crystal & symmetry & system & method & remark & result \\
\hline
orthorhombic InGaAlP3 & Imm2 & - & PBE & - & reciprocal of the direction-averaged inverse hole effective mass 0.238 m_0 \\
cubic Ca3PbO & Pm-3m & using the Ba3PbO cell parameters & PBE & doubtful & GH 8.15 GPa; VRH-averaged elastic modulus E 14.18 GPa; c11 5.90 GPa; c12 2.67 GPa; c44 20.08 GPa; Poisson's ratio (Voigt–Reuss–Hill average) -0.130 \\
orthorhombic HfTiGe2Si2 & F222 & - & LDA & doubtful: it includes the strain energy of another functional's geometry & E_f -0.56 eV atom⁻¹ \\
Ni4AuCuSn2 & R-3m & - & r2SCAN & doubtful: it includes the strain energy of another functional's geometry & E_f -0.09 eV atom⁻¹ \\